DFT results

rock-salt ScS [Fm-3m] / TPSS / DOS near E_F (about ±0.4 eV): 0.518 states/eV per atom
Cd₄Al₂Fe [C2/m] / r2SCAN meta-GGA / DOS near E_F (about ±0.4 eV): 0.398 states/eV per atom / spin polarization near the Fermi level: -32.45 % / maximum local spin moment: 2.217 μB / mixing energy relative to FeAl₆ and FeCd₆ in the Cmcm structure: 114.4 meV atom⁻¹